{"formula": "orthorhombic Sn3In2Ba3", "sg": "Cmcm", "xc": "r2SCAN", "electrons per atom (filled shells, Sn 5s)": 1.6, "band centre from the Fermi level (filled shells, Sn 5s) [eV]": -7.11, "electrons per atom (filled shells, Sn 5p)": 3.3, "band centre from the Fermi level (filled shells, Sn 5p) [eV]": -2.02}
{"formula": "monoclinic Bi4ScY2La", "sg": "P2/m", "xc": "r2SCAN+rVV10", "electrons per atom (filled shells, La 5d)": 2.1, "electrons per atom (filled shells, La 4f)": 0.2, "band centre from the Fermi level (filled shells, La 4f) [eV]": -1.44, "electrons per atom (filled shells, Y 4d)": 1.9, "electrons per atom (filled shells, Sc 3d)": 1.7, "band centre from the Fermi level (filled shells, Sc 3d) [eV]": -1.87}
{"formula": "TiRhCuGa", "sg": "F-43m", "xc": "r2SCAN", "electrons per atom (filled shells, Ti 3d)": 2.8, "band centre from the Fermi level (filled shells, Ti 3d) [eV]": -2.28, "electrons per atom (filled shells, Rh 4d)": 8.4, "band centre from the Fermi level (filled shells, Rh 4d) [eV]": -3.04, "electrons per atom (filled shells, Cu 3d)": 9.7, "band centre from the Fermi level (filled shells, Cu 3d) [eV]": -3.54}
{"formula": "monoclinic Tl2TeSe4", "sg": "C2/m", "xc": "r2SCAN+rVV10", "electrons per atom (filled shells, Tl 6s)": 1.9, "band centre from the valence band top (filled shells, Tl 6s) [eV]": -4.76, "electrons per atom (filled shells, Tl 6p)": 1.0, "electrons per atom (filled shells, Te 5s)": 1.9, "band centre from the valence band top (filled shells, Te 5s) [eV]": -10.93, "electrons per atom (filled shells, Te 5p)": 3.7}
{"formula": "monoclinic Zn2Cu4Y3", "sg": "C2/m", "xc": "r2SCAN", "electrons per atom (filled shells, Y 4d)": 2.3, "band centre from the Fermi level (filled shells, Y 4d) [eV]": -2.18, "electrons per atom (filled shells, Cu 3d)": 9.7, "band centre from the Fermi level (filled shells, Cu 3d) [eV]": -3.21, "electrons per atom (filled shells, Zn 3d)": 9.9, "band centre from the Fermi level (filled shells, Zn 3d) [eV]": -7.40}
{"formula": "monoclinic Al12Mg16Ge", "sg": "Cm", "xc": "r2SCAN", "electrons per atom (filled shells, Al 3p)": 3.0, "band centre from the Fermi level (filled shells, Al 3p) [eV]": -3.31, "electrons per atom (filled shells, Ge 4s)": 1.7, "band centre from the Fermi level (filled shells, Ge 4s) [eV]": -8.20, "electrons per atom (filled shells, Ge 4p)": 3.4, "band centre from the Fermi level (filled shells, Ge 4p) [eV]": -3.32}
{"formula": "monoclinic Ga3Zn2Ag7", "sg": "P2/m", "xc": "r2SCAN", "electrons per atom (filled shells, Ga 4p)": 2.6, "band centre from the Fermi level (filled shells, Ga 4p) [eV]": -3.65}
{"formula": "tetragonal PbIr2Ce2", "sg": "P4/mbm", "xc": "r2SCAN", "electrons per atom (filled shells, Ce 5d)": 2.4, "band centre from the Fermi level (filled shells, Ce 5d) [eV]": -2.86, "electrons per atom (filled shells, Ce 4f)": 1.1, "band centre from the Fermi level (filled shells, Ce 4f) [eV]": -1.15, "electrons per atom (filled shells, Ir 5d)": 7.9, "band centre from the Fermi level (filled shells, Ir 5d) [eV]": -2.58}
{"formula": "tetragonal Sn4AgNi3Y2", "sg": "P-4m2", "xc": "r2SCAN", "electrons per atom (filled shells, Y 4d)": 2.1, "band centre from the Fermi level (filled shells, Y 4d) [eV]": -2.29, "electrons per atom (filled shells, Ni 3d)": 9.0, "band centre from the Fermi level (filled shells, Ni 3d) [eV]": -1.86, "electrons per atom (filled shells, Ag 4d)": 9.7, "band centre from the Fermi level (filled shells, Ag 4d) [eV]": -5.58}
{"formula": "tetragonal ZnCaSrBa", "sg": "P4mm", "xc": "r2SCAN", "electrons per atom (filled shells, Ba 5p)": 6.0, "band centre from the Fermi level (filled shells, Ba 5p) [eV]": -14.55, "electrons per atom (filled shells, Zn 3d)": 10, "band centre from the Fermi level (filled shells, Zn 3d) [eV]": -7.11}
{"formula": "tetragonal AlInBa6", "sg": "I4/mmm", "xc": "r2SCAN", "electrons per atom (filled shells, Al 3p)": 2.9, "band centre from the Fermi level (filled shells, Al 3p) [eV]": -0.94}
{"formula": "monoclinic Tc2BaO8", "sg": "C2/m", "xc": "r2SCAN", "electrons per atom (filled shells, Ba 5p)": 5.9, "band centre from the valence band top (filled shells, Ba 5p) [eV]": -9.77, "electrons per atom (filled shells, Tc 4d)": 4.2, "band centre from the valence band top (filled shells, Tc 4d) [eV]": -4.17, "electrons per atom (filled shells, O 2p)": 4.7, "band centre from the valence band top (filled shells, O 2p) [eV]": -1.80}
{"formula": "monoclinic CaRbPSe4", "sg": "P2_1/m", "xc": "r2SCAN+rVV10", "electrons per atom (filled shells, Rb 4p)": 6.0, "band centre from the valence band top (filled shells, Rb 4p) [eV]": -10.54, "electrons per atom (filled shells, P 3p)": 3.0, "electrons per atom (filled shells, Se 4p)": 4.8, "band centre from the valence band top (filled shells, Se 4p) [eV]": -1.88}
{"formula": "hexagonal PdTi2C", "sg": "P6_3/mmc", "xc": "r2SCAN", "electrons per atom (filled shells, Ti 3d)": 2.8, "band centre from the Fermi level (filled shells, Ti 3d) [eV]": -2.60, "electrons per atom (filled shells, Pd 4d)": 9.3, "band centre from the Fermi level (filled shells, Pd 4d) [eV]": -3.50, "electrons per atom (filled shells, C 2p)": 3.3, "band centre from the Fermi level (filled shells, C 2p) [eV]": -3.65}
{"formula": "Zr2Ga3", "sg": "Fdd2", "xc": "r2SCAN", "electrons per atom (filled shells, Zr 4d)": 3.1, "band centre from the Fermi level (filled shells, Zr 4d) [eV]": -1.71, "electrons per atom (filled shells, Ga 4s)": 1.0, "band centre from the Fermi level (filled shells, Ga 4s) [eV]": -6.65, "electrons per atom (filled shells, Ga 4p)": 2.2, "band centre from the Fermi level (filled shells, Ga 4p) [eV]": -3.12}
{"formula": "triclinic C7H9NO2S", "sg": "P1", "xc": "r2SCAN+rVV10", "electrons per atom (filled shells, N 2p)": 4.3, "band centre from the valence band top (filled shells, N 2p) [eV]": -4.55, "electrons per atom (filled shells, S 3p)": 1.5, "band centre from the valence band top (filled shells, S 3p) [eV]": -6.85}
{"formula": "cubic Co10NbB3", "sg": "Fm-3m", "xc": "r2SCAN", "electrons per atom (filled shells, Nb 4d)": 4.3, "band centre from the Fermi level (filled shells, Nb 4d) [eV]": -3.19, "electrons per atom (filled shells, Co 3d)": 7.8, "band centre from the Fermi level (filled shells, Co 3d) [eV]": -2.45, "electrons per atom (filled shells, B 2p)": 2.9, "band centre from the Fermi level (filled shells, B 2p) [eV]": -4.51}
{"formula": "trigonal Rh3Mg2Sc", "sg": "P-3m1", "xc": "r2SCAN", "electrons per atom (filled shells, Sc 3d)": 1.8, "band centre from the Fermi level (filled shells, Sc 3d) [eV]": -2.38, "electrons per atom (filled shells, Rh 4d)": 8.7, "band centre from the Fermi level (filled shells, Rh 4d) [eV]": -2.07}
{"formula": "orthorhombic U2CrN3", "sg": "Immm", "xc": "r2SCAN", "electrons per atom (filled shells, N 2p)": 3.8, "band centre from the Fermi level (filled shells, N 2p) [eV]": -4.37}
{"formula": "CaIr2Ga3", "sg": "Cmcm", "xc": "r2SCAN", "electrons per atom (filled shells, Ir 5d)": 8.1, "band centre from the Fermi level (filled shells, Ir 5d) [eV]": -2.94, "electrons per atom (filled shells, Ga 4s)": 1.1, "band centre from the Fermi level (filled shells, Ga 4s) [eV]": -7.25, "electrons per atom (filled shells, Ga 4p)": 2.3, "band centre from the Fermi level (filled shells, Ga 4p) [eV]": -3.78}
{"formula": "monoclinic Cd2K3SbO6", "sg": "C2/m", "xc": "r2SCAN", "electrons per atom (filled shells, K 3p)": 5.9, "band centre from the valence band top (filled shells, K 3p) [eV]": -12.53, "electrons per atom (filled shells, Cd 4d)": 10, "band centre from the valence band top (filled shells, Cd 4d) [eV]": -6.39, "electrons per atom (filled shells, Sb 5s)": 0.7, "band centre from the valence band top (filled shells, Sb 5s) [eV]": -7.31}
{"formula": "rhombohedral Y8Si3Te3Se", "sg": "R-3m", "xc": "r2SCAN+rVV10", "electrons per atom (filled shells, Y 4d)": 2.0, "band centre from the Fermi level (filled shells, Y 4d) [eV]": -2.59, "electrons per atom (filled shells, Si 3p)": 3.3, "band centre from the Fermi level (filled shells, Si 3p) [eV]": -1.83, "electrons per atom (filled shells, Te 5s)": 1.6, "band centre from the Fermi level (filled shells, Te 5s) [eV]": -12.25}
{"formula": "cubic IrPS", "sg": "P2_13", "xc": "r2SCAN", "electrons per atom (filled shells, Ir 5d)": 7.9, "band centre from the valence band top (filled shells, Ir 5d) [eV]": -2.61, "electrons per atom (filled shells, P 3p)": 3.3, "band centre from the valence band top (filled shells, P 3p) [eV]": -3.84, "electrons per atom (filled shells, S 3p)": 4.4, "band centre from the valence band top (filled shells, S 3p) [eV]": -4.36}
{"formula": "CrVS3", "sg": "R-3", "xc": "r2SCAN", "electrons per atom (filled shells, Cr 3d)": 4.7, "band centre from the valence band top (filled shells, Cr 3d) [eV]": -2.55, "electrons per atom (filled shells, V 3d)": 3.7, "band centre from the valence band top (filled shells, V 3d) [eV]": -2.08, "electrons per atom (filled shells, S 3p)": 4.7, "band centre from the valence band top (filled shells, S 3p) [eV]": -3.43}
{"formula": "orthorhombic PtRb2As2", "sg": "Cmcm", "xc": "r2SCAN+rVV10", "electrons per atom (filled shells, Rb 4p)": 6.0, "band centre from the valence band top (filled shells, Rb 4p) [eV]": -12.50, "electrons per atom (filled shells, Pt 5d)": 9.0, "band centre from the valence band top (filled shells, Pt 5d) [eV]": -2.85, "electrons per atom (filled shells, As 4s)": 1.7, "band centre from the valence band top (filled shells, As 4s) [eV]": -10.96}
{"formula": "monoclinic PdNi3TiHf2As4", "sg": "Pm", "xc": "r2SCAN", "electrons per atom (filled shells, Hf 5d)": 3.2, "band centre from the Fermi level (filled shells, Hf 5d) [eV]": -3.41, "electrons per atom (filled shells, Ti 3d)": 2.9, "band centre from the Fermi level (filled shells, Ti 3d) [eV]": -2.41, "electrons per atom (filled shells, Ni 3d)": 8.9, "band centre from the Fermi level (filled shells, Ni 3d) [eV]": -2.32}
{"formula": "Y2FeRu5B2", "sg": "P4/mbm", "xc": "r2SCAN", "electrons per atom (filled shells, Y 4d)": 2.1, "band centre from the Fermi level (filled shells, Y 4d) [eV]": -2.56, "electrons per atom (filled shells, Fe 3d)": 6.4, "band centre from the Fermi level (filled shells, Fe 3d) [eV]": -3.18, "electrons per atom (filled shells, Ru 4d)": 7.3, "band centre from the Fermi level (filled shells, Ru 4d) [eV]": -2.25}
{"formula": "tetragonal Bi2Ba4N", "sg": "I4/mmm", "xc": "r2SCAN+rVV10", "electrons per atom (filled shells, N 2p)": 4.5, "band centre from the Fermi level (filled shells, N 2p) [eV]": -1.46}
{"formula": "monoclinic SnSi2O6", "sg": "C2/c", "xc": "r2SCAN", "electrons per atom (filled shells, Sn 5s)": 0.6, "band centre from the valence band top (filled shells, Sn 5s) [eV]": -7.09, "electrons per atom (filled shells, Sn 5p)": 0.9, "band centre from the valence band top (filled shells, Sn 5p) [eV]": -4.38, "electrons per atom (filled shells, Si 3p)": 0.9, "band centre from the valence band top (filled shells, Si 3p) [eV]": -4.35}
{"formula": "SrCuAgSb2", "sg": "I-4m2", "xc": "r2SCAN+rVV10", "electrons per atom (filled shells, Sb 5p)": 4.2, "band centre from the Fermi level (filled shells, Sb 5p) [eV]": -3.42}
{"formula": "NbNiRh", "sg": "Amm2", "xc": "r2SCAN", "electrons per atom (filled shells, Nb 4d)": 4.2, "band centre from the Fermi level (filled shells, Nb 4d) [eV]": -3.00, "electrons per atom (filled shells, Ni 3d)": 8.8, "band centre from the Fermi level (filled shells, Ni 3d) [eV]": -1.96, "electrons per atom (filled shells, Rh 4d)": 8.3, "band centre from the Fermi level (filled shells, Rh 4d) [eV]": -3.21}
{"formula": "monoclinic SnCrS3", "sg": "P2_1/m", "xc": "r2SCAN+rVV10", "electrons per atom (filled shells, Cr 3d)": 4.7, "band centre from the Fermi level (filled shells, Cr 3d) [eV]": -2.83, "electrons per atom (filled shells, Sn 5s)": 1.5, "band centre from the Fermi level (filled shells, Sn 5s) [eV]": -7.08, "electrons per atom (filled shells, Sn 5p)": 1.9, "electrons per atom (filled shells, S 3p)": 4.6}